DFT results

TaCr₂BiO₈ (Cmmm) was studied in r2SCAN+U, where its Bi 6s orbital occupancy per atom equals 1.0, its centroid of the occupied Bi 6s PDOS (E_VBM = 0) equals -9.88 eV, its Bi 6p orbital occupancy per atom equals 1.1, its centroid of the occupied Bi 6p PDOS (E_VBM = 0) equals -5.38 eV, its Cr 3d orbital occupancy per atom equals 4.0 and its centroid of the occupied Cr 3d PDOS (E_VBM = 0) equals -2.32 eV.
Within r2SCAN meta-GGA, SnPdSr (C2/m) is found to have a Pd 4d orbital occupancy per atom of 9.5, a DOS-weighted average of E − EF over occupied Pd 4d states of -3.29 eV, a Sn 5s orbital occupancy per atom of 1.6, a DOS-weighted average of E − EF over occupied Sn 5s states of -7.43 eV, a Sn 5p orbital occupancy per atom of 3.2 and a DOS-weighted average of E − EF over occupied Sn 5p states of -2.43 eV.
Rb₄HCl₃ (Cmmm) was studied in r2SCAN+rVV10, where its Rb 4p orbital occupancy per atom equals 6.0, its centroid of the occupied Rb 4p PDOS (E_VBM = 0) equals -10.26 eV, its H 1s orbital occupancy per atom equals 1.6, its centroid of the occupied H 1s PDOS (E_VBM = 0) equals -0.12 eV, its Cl 3p orbital occupancy per atom equals 5.8 and its centroid of the occupied Cl 3p PDOS (E_VBM = 0) equals -2.46 eV.
Eu2(CO3)3 (C2) was studied in r2SCAN meta-GGA, where its Eu 5d orbital occupancy per atom equals 1.1, its centroid of the occupied Eu 5d PDOS (E_VBM = 0) equals -3.68 eV, its Eu 4f orbital occupancy per atom equals 6.2, its centroid of the occupied Eu 4f PDOS (E_VBM = 0) equals -1.07 eV, its C 2p orbital occupancy per atom equals 1.4 and its centroid of the occupied C 2p PDOS (E_VBM = 0) equals -5.73 eV.
2-MnP4 (P-1) was studied in r2SCAN meta-GGA, where its Mn 3d orbital occupancy per atom equals 6.2, its centroid of the occupied Mn 3d PDOS (E_VBM = 0) equals -1.90 eV, its P 3p orbital occupancy per atom equals 3.4 and its centroid of the occupied P 3p PDOS (E_VBM = 0) equals -5.00 eV.
TlAgTiTe3 (P21/m) was studied in r2SCAN+rVV10, where its Tl 6s orbital occupancy per atom equals 1.9, its centroid of the occupied Tl 6s PDOS (E_VBM = 0) equals -5.43 eV, its Tl 6p orbital occupancy per atom equals 1.1, its Ag 4d orbital occupancy per atom equals 9.8, its centroid of the occupied Ag 4d PDOS (E_VBM = 0) equals -4.97 eV and its Ti 3d orbital occupancy per atom equals 2.8.
K2TlNiF6 (R-3) was studied in r2SCAN+U, where its K 3p orbital occupancy per atom equals 6.0, its centroid of the occupied K 3p PDOS (E_VBM = 0) equals -12.15 eV, its Tl 6s orbital occupancy per atom equals 1.2, its centroid of the occupied Tl 6s PDOS (E_VBM = 0) equals -3.79 eV, its Tl 6p orbital occupancy per atom equals 0.5 and its centroid of the occupied Tl 6p PDOS (E_VBM = 0) equals -4.45 eV.
Within r2SCAN+rVV10, BiAgCs₂Cl₆ double perovskite (Fm-3m) is found to have a Cs 5p orbital occupancy per atom of 6.0, a centroid of the occupied Cs 5p PDOS (E_VBM = 0) of -7.73 eV, an Ag 4d orbital occupancy per atom of 9.9, a centroid of the occupied Ag 4d PDOS (E_VBM = 0) of -2.47 eV, a Bi 6s orbital occupancy per atom of 2.0 and a centroid of the occupied Bi 6s PDOS (E_VBM = 0) of -9.95 eV.